{"formula": "Ga1 In5 P6(100) surface", "sg": "C2, No. 5", "case": "film thickness 12.3 Å", "xc": "MS0", "remark": "doubtful: it includes the strain energy of another functional's geometry", "E_surf [J/m^2]": 0.7}
{"formula": "Al1 In5 Sb6", "sg": "P-4m2, No. 115", "case": "neutral Sb vacancy (site 3 of 3), 24-atom supercell, referenced to the pure elements", "xc": "LDA", "remark": "doubtful: it includes the strain energy of another functional's geometry", "formation energy E_f [eV]": 2.7}
{"formula": "CaGe2O5", "sg": "P-1", "case": "As substituting for O (site 1 of 5), 1 in 20", "xc": "GAM", "total magnetization of the cell [μB]": 1, "highest spin magnetic moment among all atomic sites [μB]": 0.326}
{"formula": "Ag1 Ta1 Zr1(100) surface", "sg": "P4/nmm, No. 129", "case": "film thickness 8.5 Å", "xc": "r²SCAN+rVV10", "vacuum work function [eV]": 3.8}